formula	space group	method	hole mass (harmonic mean over directions) [m_e]	median energy of the optical transitions [eV]
orthorhombic Cd3BeSe2Te2	Pmm2	rSCAN	0.249	5.065